First-principles data

LAK on r2SCAN geometries predicts that an In atom (with a share of the trapped electrons; neighbours O at 2.07, 2.15, 2.19 and 2.30 Å; nearest metal In at 2.96 Å; 1.95 Å from the defect) at an O vacancy (charge 0; the missing O was bonded to 3 In; nearest metals In at 1.9 Å, In at 2.0 Å, In at 3.0 Å, Zn at 3.3 Å and In at 3.6 Å) in amorphous InGaZnO4 of low density (4.75 g/cm³) (remark: such values missed their lab check, which had only other elements; a learned potential made the glass) has a C_Q(¹¹⁵In) of 209 MHz and an asymmetry parameter of the nuclear quadrupole interaction of 0.11.